Al2In2S3Se (space group Pm, monoclinic) by GGA-PBEsol (remark: doubtful) -> me* 0.39 mₑ
Hf5S3Se7 (space group P3m1, trigonal) by r2SCAN+rVV10 -> me* 0.53 mₑ
SnSi4Ge5 (space group Cm, monoclinic) by r2SCAN meta-GGA -> me* 0.25 mₑ
SnHf3O8 (space group I-42m, tetragonal) by GGA-PBEsol -> me* 0.67 mₑ
HfZr3O8 (space group P-4m2) by r2SCAN+D3(BJ) -> me* 0.90 mₑ
PbCdSi2O7 (space group C2, monoclinic) by r2SCAN meta-GGA -> me* 0.39 mₑ
ZnCd4MgTe6 (space group Cm, monoclinic), under biaxial strain of +0.5% in the (001) plane by r2SCAN meta-GGA -> me* 0.11 mₑ
clinopyroxene MgCaSi2O6, under biaxial strain of +1% in the (001) plane by DFT-LDA -> me* 0.45 mₑ
LiMnRhO4 (space group Imma), +2% uniaxial strain along [100] by GGA-PBEsol -> me* 1.37 mₑ
PbCa2O4 (space group Pbam, orthorhombic) by r2SCAN+D3(BJ) -> me* 0.39 mₑ
ZnPtO2 (space group P4/nmm, tetragonal), under biaxial strain of -1.5% in the (001) plane by rev-vdW-DF2 (remark: doubtful) -> me* 0.21 mₑ
ZrSiC2 (space group P3m1, trigonal) by r2SCAN meta-GGA (remark: doubtful) -> me* 0.64 mₑ
Mo2SSe3, isolated sheet by GGA-PBE -> me* 0.60 mₑ
Ga2Al2P3As (space group Pm, monoclinic), pressure: 1.5 GPa by GGA-PBEsol (remark: doubtful) -> me* 0.30 mₑ
In2GaAlP4 (space group I-4) by GGA-PBEsol -> me* 0.12 mₑ
TiSn3S5Se3 (space group P3m1, trigonal) by rVV10 -> me* 0.73 mₑ
Ga3AlN4 (space group P3m1), -0.5% biaxial strain in the (10-10) plane by BLYP+D3 -> me* 0.22 mₑ
LuInGa2O6 (space group R3), -0.8% biaxial strain in the (0001) plane by GGA-PBEsol -> me* 0.26 mₑ
GaInSc2Cd2O8 (space group C2/m, monoclinic) by GGA-PBE -> me* 0.25 mₑ
tetragonal SnK2Cl6, -1.5% [001] uniaxial strain by rSCAN -> me* 0.60 mₑ
GeBi3SbTe7 (space group P3m1, trigonal), pressure: 2 GPa by LDA (VWN) (remark: doubtful: the gap is so narrow that the bands may be inverted) -> me* 0.09 mₑ
InAlPAs (space group Pmm2), +1% uniaxial strain along [100] by MS2 -> me* 0.30 mₑ
WO3 (space group Cmcm, orthorhombic), strained +3% in shear between [001] and [100] by r2SCAN meta-GGA -> me* 0.38 mₑ [experiment: unstrained WO3 (P21/c): electron mass 0.9 m_e (298 K, approximate value)]
W4Se7Te (space group P3m1, trigonal), under biaxial strain of -3% in the (0001) plane by PBE+D3(BJ) -> me* 0.39 mₑ